Computed values

r2SCAN+rVV10 with HSE06 band edges gives a nitrogen-on-oxygen substitution in C7H7LiO4 [P21/c] (site 4e at 0.24 0.05 0.25, in equilibrium with the phases into which the crystal would decompose) a formation energy with the Fermi level at midgap of 1.79 eV.
HSE06 gives the (001) surface plane of monoclinic erbium oxide hydroxide (terminated by O over H, from the bulk band edges) (remark: 4f levels left out) a VBM depth below vacuum of 5.5 eV.